First-principles data

Crystal & Case & Theory & Remark & log10[uptake rate on Mo(110) / uptake rate on Si3N4] at 150 °C & log10[uptake rate on Mo(110) / uptake rate on Si3N4] at 250 °C & log10[uptake rate on Mo(110) / uptake rate on Si3N4] at 350 °C \\
\hline
bare Mo(110) versus amorphous Si3N4 with 4.3 NH2 and 4.3 NH per nm² & initial uptake of dicarbonyl(methylcyclopentadienyl)(nitrosyl)molybdenum after the inhibitor (dimethylamino)trimethylsilane (100 Pa; a full layer wherever it stays), precursor at 10 Pa & transition-state theory on rev-vdW-DF2//r²SCAN+rVV10 (no better than guessing on published processes) & this method missed its lab check on sticking probabilities; first steps on ideal surfaces, not a film's selectivity; one patch of a glass that a learned potential made; the slab has a lower form; this approach missed its lab check on selectivity; uptake on Mo(110) is rough & 6.1 & 4.9 & 4.0 \\